Computed values

NiAu2(001) surface (space group C2/m), slab thickness = 20.1 Å | HSE06 (remark: doubtful) | workfunction 4.63 eV
Ti3MoC3(001) surface (space group Cmcm), slab thickness = 4.3 Å | BEEF-vdW | workfunction 4.09 eV
Sc6FeSe2(10-10) surface (space group P-62m), slab thickness = 6.3 Å | LDA | workfunction 3.18 eV
SnTiNb2S8, neutral sulfur vacancy (site 6 of 8) in a sheet, supercell of 36 atoms | r²SCAN | workfunction 5.60 eV
BaRh2Zn2(100) surface (space group I4/mmm), slab thickness = 6.7 Å | r2SCAN+SOC | workfunction 3.56 eV
Ba3Pt7Ga2(100) surface (space group C2/m), slab thickness = 13.8 Å | r²SCAN | workfunction 3.29 eV
BaMgPdAl(11-20) surface (space group R3m), slab thickness = 8.9 Å | PBEsol | workfunction 3.07 eV
Fe4CoAl2(0001) surface (space group R-3m), slab thickness = 5.8 Å | PBEsol+SOC | workfunction 4.45 eV
Y3PSb2 (space group I4/mmm), (100) surface, 10.5 Å film | HLE17 | workfunction 4.47 eV
Sr7Ca3(001) surface (space group P-1), slab thickness = 10.2 Å | r2SCAN+D3(BJ) | workfunction 2.72 eV
Y6Rh5Cu(010) surface (space group Cmmm), slab thickness = 21.5 Å | N12 | workfunction 3.12 eV
La2ScAg(110) surface (space group P4mm), slab thickness = 10.0 Å | r²SCAN | workfunction 2.91 eV
Ti4MnSe8 (space group F-43m), (001) surface, 10.4 Å film | PBEsol | workfunction 5.03 eV
Au3Zn(11-20) surface (space group P-6m2), slab thickness = 7.3 Å | HSE06 | workfunction 4.58 eV
V3Ru4Zn (space group R-3m), (11-20) surface, 6.3 Å film | r²SCAN | workfunction 4.82 eV
MoMn2Ga(110) surface (space group Fm-3m), slab thickness = 8.2 Å | BEEF-vdW (remark: doubtful) | workfunction 4.68 eV